Task: estimate the r²SCAN result for 18R-ZnS.
Answer: hole effective mass m$_h$* in the (001) plane 0.98 mₑ and hole effective mass along the c axis 1.3 mₑ
When ZnS (wurtzite, P63mc) is measured, the hole mass is 1.4 m_e (along c, top valence band (Γ9), approximate). When ZnS (α, P63mc) is measured, the hole mass is 0.5 m_e (in the basal plane).

Task: estimate the r²SCAN result for orthorhombic ZnGaON (#26).
Answer: hole effective mass along the a axis 0.39 mₑ, hole effective mass along the c axis 2.8 mₑ and hole effective mass along b 26 mₑ

Q: What does r²SCAN give for monoclinic BaSrCuO$_3$ (#12)?
A: The hole effective mass along b is 0.26 mₑ and the m$_h$* (16° from a*) is 17 mₑ.

Task: estimate the r2SCAN+rVV10 result for monoclinic K$_2$CuAsCl$_6$ (#5).
Answer: hole eff. mass (13° from c) 0.87 mₑ, hole effective mass along b 1.4 mₑ and m$_h$* (13° from a*) 1.9 mₑ

Q: What does r2SCAN+rVV10 give for monoclinic Tl$_2$ZrI$_2$Br$_4$ (#12)?
A: The m$_h$* (14° from a*) is 1.1 mₑ, the hole eff. mass (14° from c) is 1.4 mₑ and the hole effective mass along b is 3.8 mₑ.

Task: estimate the r2SCAN+rVV10 result for tetragonal Tl$_2$ZrBr$_5$F (#107).
Answer: hole effective mass m$_h$* in the (001) plane 1.2 mₑ and hole effective mass along the c axis 0.81 mₑ

Q: What does r2SCAN+U give for MnInO3 (P63cm)?
A: The hole effective mass m$_h$* in the (001) plane is 5.6 mₑ and the hole effective mass along the c axis is 38 mₑ.

Q: What does r2SCAN+rVV10 give for triclinic C$_3$H$_3$KN$_{10}$O$_2$ (#2)?
A: The effective mass of holes at an angle of 10° to [11−1] is 2.7 mₑ, the effective mass of holes at an angle of 31° to [111] is 5.1 mₑ and the effective mass of holes at an angle of 2° to [1−10] is 6.8 mₑ.

Task: estimate the r2SCAN+rVV10 result for PbBi2Se4 (R-3m).
Answer: hole effective mass m$_h$* in the (001) plane 0.30 mₑ and hole effective mass along the c axis 0.80 mₑ

Task: estimate the r2SCAN+rVV10 result for monoclinic Ca$_2$CdCl$_6$ (#12).
Answer: hole band mass in a direction inclined at 8° to [100] 1.2 mₑ, hole effective mass along b 4.6 mₑ and hole effective mass at 8° from the normal to the ab plane 7.1 mₑ

Q: What does r2SCAN+rVV10 give for trigonal Lu$_2$CI$_2$ (#164)?
A: The hole effective mass m$_h$* in the (001) plane is 0.45 mₑ and the hole effective mass along the c axis is 3.2 mₑ.

Task: estimate the r²SCAN result for monoclinic LiTaSiO$_5$ (#15).
Answer: m$_h$* (3° from a*) 1.9 mₑ, hole eff. mass (3° from c) 4.2 mₑ and hole effective mass along b 6.8 mₑ

Q: What does r2SCAN+rVV10 give for InSn4As5 (R3m)?
A: The hole effective mass m$_h$* in the (001) plane is 1.4 mₑ and the hole effective mass along the c axis is 0.16 mₑ.

Task: estimate the r2SCAN+rVV10 result for rhombohedral K$_4$Y$_3$ScSe$_8$ (#166).
Answer: hole effective mass m$_h$* in the (001) plane 0.49 mₑ and hole effective mass along the c axis 3.1 mₑ

Task: estimate the r2SCAN+rVV10 result for rhombohedral NaPmIn$_2$I$_6$ (#146).
Answer: hole effective mass m$_h$* in the (001) plane 1.6 mₑ and hole effective mass along the c axis 10 mₑ

Task: estimate the r2SCAN+rVV10 result for triclinic C$_{18}$H$_{30}$N$_4$O$_8$S$_2$ (#2).
Answer: hole effective mass at 5° from the normal to the ab plane 2.5 mₑ, m*$_h$ (∥ [1−10]) 18 mₑ and m$_h$* (26° from a*) 37 mₑ

Task: estimate the r²SCAN result for CsLiTiO3 (Cmcm).
Answer: hole effective mass along the c axis 1.3 mₑ, hole effective mass along b 8.0 mₑ and hole effective mass along the a axis 8.7 mₑ

Task: estimate the r2SCAN+rVV10 result for C7H7NO4S (P21/c).
Answer: hole effective mass along the a axis 16 mₑ and hole effective mass along b 17 mₑ

Q: What does r2SCAN+rVV10 give for monoclinic CsPHSe$_3$ (#12)?
A: The hole band mass in a direction inclined at 6° to [100] is 0.63 mₑ, the hole effective mass along b is 0.76 mₑ and the hole effective mass at 6° from the normal to the ab plane is 3.2 mₑ.

Q: What does r²SCAN give for rhombohedral Sr$_2$Pd$_3$O$_8$ (#166)?
A: The hole effective mass m$_h$* in the (001) plane is 4.2 mₑ and the hole effective mass along the c axis is 1.6 mₑ.

Q: What does r2SCAN+rVV10 give for triclinic C$_8$H$_5$BrN$_2$S (#2)?
A: The effective mass of holes at an angle of 5° to [1−1−1] is 1.4 mₑ, the effective mass of holes at an angle of 16° to [110] is 5.3 mₑ and the effective mass of holes at an angle of 18° to [1−11] is 15 mₑ.

Task: estimate the r2SCAN+rVV10 result for triclinic C$_{20}$H$_{22}$N$_8$Pd (#2).
Answer: hole effective mass along the a axis 1.5 mₑ and effective mass of holes along c* 26 mₑ

Task: estimate the r²SCAN result for MgS2O7 (P-1).
Answer: hole effective mass along the a axis 5.7 mₑ

Task: estimate the r²SCAN result for monoclinic CuPd$_2$O$_5$ (#15).
Answer: hole effective mass along b 1.8 mₑ, hole eff. mass (3° from c) 2.5 mₑ and m$_h$* (3° from a*) 20 mₑ

Q: What does r²SCAN give for Sm4Ge3S12 (R3c)?
A: The hole effective mass m$_h$* in the (001) plane is 1.6 mₑ and the hole effective mass along the c axis is 2.4 mₑ.

Q: What does r2SCAN+rVV10 give for RbAg2SbSe4 (I-42m)?
A: The hole effective mass m$_h$* in the (001) plane is 0.41 mₑ and the hole effective mass along the c axis is 0.87 mₑ.

Q: What does r2SCAN+U give for tetragonal Na$_2$FeF$_6$ (#139)?
A: The hole effective mass m$_h$* in the (001) plane is 3.3 mₑ.

Task: estimate the r²SCAN result for monoclinic CsRuF$_5$ (#15).
Answer: hole effective mass along the c axis 3.6 mₑ

Q: What does r2SCAN+rVV10 give for trigonal Cd$_2$PbSb$_2$ (#164)?
A: The hole effective mass m$_h$* in the (001) plane is 0.19 mₑ and the hole effective mass along the c axis is 0.78 mₑ.

Q: What does r²SCAN give for orthorhombic Ba$_3$GeO$_4$ (#31)?
A: The hole effective mass along the a axis is 0.59 mₑ, the hole effective mass along the c axis is 1.7 mₑ and the hole effective mass along b is 1.7 mₑ.

Task: estimate the r2SCAN+rVV10 result for monoclinic Ba$_3$Al$_2$S$_6$ (#15).
Answer: hole eff. mass (6° from c) 0.93 mₑ, hole effective mass along b 3.2 mₑ and m$_h$* (6° from a*) 5.5 mₑ

Task: estimate the r2SCAN+rVV10 result for monoclinic K$_2$BaThS$_4$ (#10).
Answer: m$_h$* (3° from a*) 1.0 mₑ, hole effective mass along b 1.2 mₑ and hole eff. mass (3° from c) 3.3 mₑ